First-principles data

At the PET-OMat-S+D3(BJ) (machine-learned potential) level, InAlO3 (P63/mmc) (at 6 GPa) shows a V/N of 11 Å³ per atom. According to PBEsol, La2PbTiO6 (R-3, no. 148) has a V/N of 15 Å³ per atom. According to PBE+D3(BJ), Mo2S3Se (R3m, no. 160) has a V/N of 18 Å³ per atom. According to LDA, Si2CO6 (C2, no. 5) (ε_[010] = +2.4%, uniaxial) has a V/N of 10 Å³ per atom.